Simulation summary

When a (021)-oriented intermetallic Pd$_{2}$PtCu surface (Cmmm) is calculated with r²SCAN, the work function is 5.25 eV.
When a (201)-oriented intermetallic YGa$_{6}$ surface (P4/nbm) is calculated with r²SCAN, the surface energy is 0.76 J/m2.